[r2SCAN+rVV10] Si(110) with a monolayer of H (one on each outermost Si atom), etch step Cl2(g) → Cl (on a further Si) + Cl (on the site's own Si and its neighbour Si), with the surface's Si-Si and Si-Si parted (the first reaction of Cl2 near the Si-Si back bond of (*Si)(*SiH)2SiCl), 1.25 nm² supercell: transition-state shift in the cell's outward dipole moment, referenced to the surface before the step = -0.58 e Å, net charge on the reacting Si atom at the transition state from Hirshfeld population analysis = 0.13 e, change Δp in the outward component of the cell's electric dipole moment from the starting surface to the final state with products adsorbed = -0.16 e Å